Simulation summary

compound; symmetry; system; functional; remark; result
monoclinic Lu(SeO3)F; P21/m; self-trapped hole polaron; r²SCAN; -; "trapping energy 0.58 eV; energy level above the valence band maximum 1.59 eV; structural distortion energy ΔE_dist 1.01 eV; activation energy for hopping 0.12 eV"
PtN2; Pa-3; self-trapped electron; r²SCAN; no self-trapped carrier was found; trapping energy 0.00 eV
AsSF; P21/m; self-trapped hole; r²SCAN+rVV10; no self-trapped carrier was found; trapping energy 0.00 eV
tetragonal CuGa3As2Te2; P-4m2; self-trapped hole polaron; r²SCAN+rVV10; no self-trapped carrier was found; trapping energy 0.00 eV
triclinic C20H14N2O8; P-1; small electron polaron; r²SCAN+rVV10; the carrier may be free; "trapping energy 0.28 eV; depth of the level below the bottom of the conduction band 0.67 eV; structural distortion energy ΔE_dist 0.39 eV"
cubic Hf3GeO8; P-43m; small electron polaron; r²SCAN; -; "trapping energy 0.31 eV; depth of the level below the bottom of the conduction band 1.04 eV; structural distortion energy ΔE_dist 0.73 eV; activation energy for hopping 0.06 eV"
cubic Ga7AlP8; F-43m; self-trapped hole polaron; r²SCAN; no self-trapped carrier was found; trapping energy 0.00 eV
triclinic C20H10F2N2O2; P-1; small electron polaron; r²SCAN+rVV10; the carrier may be free; "trapping energy 0.15 eV; depth of the level below the bottom of the conduction band 0.39 eV; structural distortion energy ΔE_dist 0.24 eV"